Computed values

With HSE, we obtain for TaNbCo6 in Fm-3m (+1% biaxial strain in the (110) plane) a DOS within ~0.2 eV of E_F of 0.368 states/eV per atom, an E_strained − E_unstrained of 4.070 meV atom⁻¹ and a mean in-plane stress (negative in compression) of 5.521 GPa.